Task: estimate the HSE06 result for TaVMo (space group Imma) (remark: doubtful: it includes the strain energy of another functional's geometry).
Answer: E<sub>mix</sub> (ref. TaV<sub>2</sub> and TaMo<sub>2</sub>, both Fd-3m) -129.8 meV atom⁻¹